Calculated properties

1. Se on Si's site near the interface of pseudomorphic Si0.75Ge0.25 on Si(001), 2.0 Å into the Si from interface 1, at a site bonded to 4 Si: HSE06 (remark: one site in one model; shallow levels aren't counted) energetically favoured charge state with E_F at the top of the Si₀.₇₅Ge₀.₂₅ valence band 2 e, charge state with the lowest formation energy for E_F at the CBM of Si₀.₇₅Ge₀.₂₅ 0.00 e
2. O-vacancy–Cl complex near the SiO₂/Si₀.₇₅Ge₀.₂₅(001) interface (Si₀.₇₅Ge₀.₂₅ strained to Si), 0.3 angstroms inside the Si₀.₇₅Ge₀.₂₅ from interface 1: TASK (remark: one site in one model; shallow levels aren't counted) energetically favoured charge state with E_F at the top of the Si₀.₇₅Ge₀.₂₅ valence band 1 e, charge state with the lowest formation energy for E_F at the CBM of Si₀.₇₅Ge₀.₂₅ -1 e
3. V_Si near the interface of HfO₂/SiO₂ on Si₀.₇₅Ge₀.₂₅(001) strained to Si, depth 1.7 Å into Si₀.₇₅Ge₀.₂₅ from interface 1 (top Si₀.₇₅Ge₀.₂₅(001)/SiO₂ interface), bonded to 1 Ge and 3 Si: TASK (remark: one site in one model; shallow levels aren't counted; a nearby site is lower; a lower state of another sort isn't counted; includes a wider rearrangement of the stack) energetically favoured charge state with E_F at the top of the Si₀.₇₅Ge₀.₂₅ valence band 0.00 e, charge state with the lowest formation energy for E_F at the CBM of Si₀.₇₅Ge₀.₂₅ -2 e